First-principles data

When Bi₂SSe₂ [Pnma, no. 62] is calculated with HSE06+D3, the formation enthalpy is -0.42 eV/atom.
When NNb₁₁Zr₃ [P4/mmm, no. 123] is calculated with r²SCAN, the mean atomic volume is 17.9 Å³/atom.